First-principles data

## hexagonal CuScO₃ (P6₃/mmc)
r2SCAN meta-GGA results
ρ: 4.85 g/cm3
decomposition energy ΔEd (compound minus competing phases): 66 meV atom⁻¹
E_coh: 5.46 eV/atom
DOS at EF: 0.26 per eV per atom